Calculated properties

| Compound | Case | Method | Remark | Result |
|---|---|---|---|---|
| EtOH adsorbed on amorphous Si3N4 with 4.3 F and 4.3 NH per nm² | undissociated, 0.86 molecules/nm² | rev-vdW-DF2//r2SCAN+rVV10 | not checked against measurements; one small patch, and a learned potential made the glass; the surface is metastable, as it has a lower form | adsorption energy (negative if bound) -0.67 eV |
| AlI3* on F-precovered Al-terminated γ-TiAl(110) (17.5 F per nm²) | surface cell area 1.37 nm² | RPBE//rev-vdW-DF2 | the same calculation in rev-vdW-DF2 missed its lab check on clean surfaces; the surface itself rearranges; the layer rearranges into a higher form than its reference, and a lower one may exist; it may split as it lands; the layer has a lower arrangement that the search missed; the search may have missed a lower arrangement of the layer; may include a further rebuilding of the surface | adsorption energy E_ads (negative = bound) -0.43 eV |
| CO adsorbed on AlN(10-10), with one NH2 on each top Al and one H on each top N | coverage 1.08 per nm², intact | ωB97M-V//r2SCAN+rVV10 | not checked against measurements | adsorption energy (negative if bound) -0.16 eV |
| CF2 adsorbed on bare zinc-blende ZnS(110) | coverage 0.82 per nm², intact | r2SCAN+rVV10 | this method missed its lab check; a bond of the surface opens | adsorption energy (negative if bound) -0.96 eV |
| ZrCp2Cl2 adsorbed on Al-terminated D023-ZrAl3(110) | - | rev-vdW-DF2 | this method missed its lab check | adsorption energy E_ads (negative = bound) -0.99 eV; ΔEf [Zr(s), CH4(g), HCl(g), H2(g) reference] 5.55 eV |
| GaEt3 adsorbed on θ-TaN(0001), with a full layer of NH in the places of the next N | coverage 1.12 per nm², intact | rev-vdW-DF2 | not checked against measurements; an idealized termination | adsorption energy (negative if bound) -0.74 eV |
| WF6 on unpassivated, bare Ru(10-10) | undissociated, 1.09 molecules/nm² | vdW-DF2 | the same calculation in r2SCAN+rVV10 missed its lab check | adsorption energy (negative if bound) -1.06 eV |
| adsorbed AlI3 on an Al3Sc(111) surface terminated by aluminum and scandium and already carrying 2.5 acetylacetonate ligands per square nanometer | 2.03 nm² cell, acac: acetylacetonate | rev-vdW-DF2 | this method missed its lab check on clean surfaces; the layer rearranges into a higher form than its reference, and a lower one may exist; an adsorbed state may be short-lived | adsorption energy E_ads (negative = bound) -1.57 eV |
| ZnEt2 adsorbed on Cu(100), with half a layer of Cl in fourfold hollows (c(2×2)) | undissociated, 0.99 molecules/nm² | vdW-DF2 | not checked against measurements | adsorption energy (negative if bound) -0.53 eV |
| Si2H6 on the Si-terminated RhSi(011) surface (MnP type, axes b < a < c) with a precoverage of 12.6 Si per nm² | surface cell area 1.58 nm² | optB88-vdW//rev-vdW-DF2 | the same calculation in rev-vdW-DF2 missed its lab check on clean surfaces; the search may have missed a lower arrangement of the layer | adsorption energy E_ads (negative = bound) -0.53 eV |
| IrCl(CO)3 adsorbed on Si-terminated IrSi(011) (axes b < a < c) precovered with 19.1 Ir per nm² | surface cell area 1.57 nm² | r2SCAN+rVV10//rev-vdW-DF2 | the same calculation in rev-vdW-DF2 missed its lab check on clean surfaces; an adsorbed state may be short-lived; it may split as it lands | adsorption energy E_ads (negative = bound) -3.89 eV |
| MoCl4 adsorbed on Al-precovered Mo(321) with 5.4 Al atoms per nm² | surface cell area 1.11 nm² | r2SCAN+rVV10//rev-vdW-DF2 | the same calculation in rev-vdW-DF2 missed its lab check on clean surfaces; it may split as it lands | adsorption energy E_ads (negative = bound) -4.56 eV |
| SiH3(NMe2) adsorbed on α-cristobalite SiO2(101) with 4.9 Cl per nm² | undissociated, 0.61 molecules/nm² | RPBE-D3//r2SCAN+rVV10 | not checked against measurements | adsorption energy (negative if bound) -0.33 eV |
| HCl on the Si-terminated tetragonal WSi2(112) surface at an initial Cl coverage of 8.0 atoms/nm² | surface cell area 1.24 nm² | rev-vdW-DF2 | this method missed its lab check on clean surfaces; the surface itself rearranges; the layer rearranges into a lower form than its reference; the layer has a lower arrangement that the search missed; may include a further rebuilding of the surface | adsorption energy E_ads (negative = bound) -0.23 eV; change in adsorption energy relative to the clean surface (positive = weaker binding) 0.04 eV |
| (CH3)3CNH2 adsorbed on Cl-precovered Ir(111) with 6.8 Cl atoms per nm² | surface cell area 1.03 nm² | RPBE//rev-vdW-DF2 | the same calculation in rev-vdW-DF2 missed its lab check on clean surfaces | adsorption energy E_ads (negative = bound) 0.28 eV; change in adsorption energy relative to the clean surface (positive = weaker binding) 0.70 eV |
| WF6 adsorbed on fluorinated MgO(111) with 13.1 bridging F per nm² | undissociated, 1.09 molecules/nm² | ωB97M-V//r2SCAN+rVV10 | not checked against measurements | adsorption energy (negative if bound) -0.26 eV |
| AlMe2(OiPr) adsorbed on bare GaN(10-10) | undissociated, 1.01 molecules/nm² | HSE06-D3//r2SCAN+rVV10 | not checked against measurements; counts from the monomer, though the vapour can be largely dimers; at best metastable, as a reacted form is lower in r2SCAN+rVV10 | adsorption energy (negative if bound) -3.71 eV |
| Co(acac)3 adsorbed on Co/Si-terminated CoSi(100) precovered with 14.1 Si per nm² | 1.56 nm² cell, acac: acetylacetonate | r2SCAN+rVV10//rev-vdW-DF2 | the same calculation in rev-vdW-DF2 missed its lab check on clean surfaces; the surface itself rearranges; the energy of spin polarization is rev-vdW-DF2's; the slab's lower magnetic state isn't used | adsorption energy E_ads (negative = bound) -0.86 eV; change in adsorption energy relative to the clean surface (positive = weaker binding) 1.68 eV |
| CH3 adsorbed on Si-terminated CoSi2(111) precovered with 3.6 CO per nm² | 1.12 nm² cell | r2SCAN+rVV10//rev-vdW-DF2 | the same calculation in rev-vdW-DF2 missed its lab check on clean surfaces | adsorption energy E_ads (negative = bound) -2.39 eV; change in adsorption energy relative to the clean surface (positive = weaker binding) -0.05 eV |
| O3 adsorbed on the (111) face of rhodium already covered with 1.9 cyclopentadienyl ligands per square nanometer | surface cell area 1.57 nm² | optB88-vdW//rev-vdW-DF2 | the same calculation in rev-vdW-DF2 missed its lab check on clean surfaces; includes a transfer of charge that depends on the cell, and is probably overstated; an adsorbed state may be short-lived; only a state on top of the layer, and a chemisorbed one may have been missed; it may split as it lands | adsorption energy E_ads (negative = bound) -1.03 eV |
| N2 on anatase TiO2(101) with a fluorinated surface of 5.2 terminal F and 5.2 bridging F per nm² | undissociated, 0.86 molecules/nm² | HSE06-D3//r2SCAN+rVV10 | not checked against measurements | adsorption energy (negative if bound) -0.15 eV |
| C2H4 on fluorinated monoclinic ZrO2(-111) with 18.0 F/nm² | undissociated, 0.75 molecules/nm² | HSE06-D3//r2SCAN+rVV10 | not checked against measurements; the surface is metastable, as it has a lower form | adsorption energy (negative if bound) -0.50 eV |
| Mo(CO)6 on chlorine-terminated monoclinic HfO2(-111) with terminal and bridging Cl densities of 2.3 and 6.9 per nm² | undissociated, 0.76 molecules/nm² | HSE06-D3//r2SCAN+rVV10 | not checked against measurements | adsorption energy (negative if bound) -0.61 eV |
| MoCl4 on the Si-terminated tetragonal MoSi2(112) surface at an initial Cl coverage of 8.1 atoms/nm² | surface cell area 1.24 nm² | RPBE//rev-vdW-DF2 | the same calculation in rev-vdW-DF2 missed its lab check on clean surfaces; the surface itself rearranges; the layer has a lower arrangement that the search missed; may include a further rebuilding of the surface | adsorption energy E_ads (negative = bound) 0.20 eV |
| NH2 on Pt(111) bearing a (2×2) quarter layer of O at fcc sites | undissociated, 0.94 molecules/nm² | rev-vdW-DF2 | not checked against measurements | adsorption energy (negative if bound) -2.35 eV |
| SF6 on clean Cu2O(111) | undissociated, 0.81 molecules/nm² | ωB97M-V//r2SCAN+rVV10 | not checked against measurements; at best metastable, as a reacted form is lower in r2SCAN+rVV10 | adsorption energy (negative if bound) -0.30 eV |
| AlH(CH3)2 adsorbed on Al/Co-terminated CoAl(110) precovered with 6.6 CO per nm² | 0.91 nm² cell | optB88-vdW//rev-vdW-DF2 | the same calculation in rev-vdW-DF2 missed its lab check on clean surfaces | adsorption energy E_ads (negative = bound) -1.96 eV |
| Al(CH3)2Cl adsorbed on the Al/Ni-terminated (110) surface of NiAl precovered with 2.4 dmap per nm² | 1.64 nm² cell, dmap: 1-dimethylamino-2-propoxide | rev-vdW-DF2 | this method missed its lab check on clean surfaces; the layer has a lower arrangement that the search missed | adsorption energy E_ads (negative = bound) -0.65 eV |
| PF3 on nickel-terminated δ-Ni2Si(100) (axes b < a < c) with a pre-existing silicon coverage of 15.3 atoms per nm² | surface cell area 1.05 nm² | RPBE//rev-vdW-DF2 | the same calculation in rev-vdW-DF2 missed its lab check on clean surfaces | adsorption energy E_ads (negative = bound) 0.16 eV |
| Al(CH3)2Cl adsorbed on the I-precovered Al-terminated θ-CuAl2(001) surface (6.8 I atoms/nm²) | surface cell area 1.46 nm² | rev-vdW-DF2 | this method missed its lab check on clean surfaces | adsorption energy E_ads (negative = bound) -0.58 eV |
| TiI4 adsorbed on Si-terminated C54-TiSi2(111) precovered with 8.8 CH3 per nm² | 1.36 nm² cell | RPBE//rev-vdW-DF2 | the same calculation in rev-vdW-DF2 missed its lab check on clean surfaces; the surface itself rearranges; may include a further rebuilding of the surface | adsorption energy E_ads (negative = bound) 0.15 eV |
| Al(C2H5)3 adsorbed on Al/Rh-terminated RhAl(110) precovered with 15.8 Rh per nm² | 1.01 nm² cell | r2SCAN+rVV10//rev-vdW-DF2 | the same calculation in rev-vdW-DF2 missed its lab check on clean surfaces; an adsorbed state may be short-lived; it may split as it lands | adsorption energy E_ads (negative = bound) -3.54 eV; change in adsorption energy relative to the clean surface (positive = weaker binding) -1.55 eV |